Computed values

hexagonal silicon carbide (P63mc, No. 186), (3,1) single Shockley-type stacking fault on (0001), 4H polytype, Zhdanov notation read towards the Si face, 2% biaxial compressive strain in the plane / HSE06 on r2SCAN geometries (remark: not checked against measurements) / fault energy per unit area 15.6 mJ/m²
Ir(111) (clean surface), surface Ir atom (bonded to H and 9 Ir, and to B of the adsorbate; 0.1 Å above the adsorbate-free surface's top heavy atom; one of 2 alike) beside reacted BH3 (split into BH (on Ir) and 2 × H (on Ir)), adsorption density 0.98 nm⁻² / r2SCAN on r2SCAN+rVV10 geometries (remark: other products may be lower) / Bader charge on Ir in the ground state -0.16 e / Ir Bader charge (core-hole state, incl. hole charge) -0.32 e
clean TiN(100) versus amorphous SiO2 with a surface OH density of 4.1 per nm², initial uptake of tricarbonyl(trimethylenemethane)ruthenium after the inhibitor benzotriazole (100 Pa; a layer with a one-molecule gap in each cell wherever it stays), partial pressure of the precursor: 10 Pa / transition-state theory on rev-vdW-DF2//r2SCAN+rVV10 (no better than guessing on published processes) (remark: this method missed its lab check on sticking probabilities; first steps on ideal surfaces, not a film's selectivity; one patch of a glass that a learned potential made; the limits are for a further step that takes 1 s or no time; the reference surface relaxed to a lower form; the slab has a lower form; this approach missed its lab check on selectivity; uptake on SiO2 may be too low; uptake on TiN(100) is rough) / log₁₀ of uptake rate on TiN(100) over SiO2 (lower limit, 350 °C) -20.7 / upper limit of log10 of the uptake rate on TiN(100) over that on SiO2 at 350 °C -16.9
SiH3SiHSiH3 adsorbed on Ru/Si-terminated CsCl-type RuSi(110) precovered with 1.2 dmbd per nm², 1.7 nm² cell, dmbd: 2,3-dimethylbutadiene / r2SCAN+rVV10//rev-vdW-DF2 (remark: the same calculation in rev-vdW-DF2 missed its lab check on clean surfaces; a bond is so stretched that an adsorbate may be little more than its pieces; an adsorbed state may be short-lived) / E_form using SiH4 gas and H2 gas as references -2.88 eV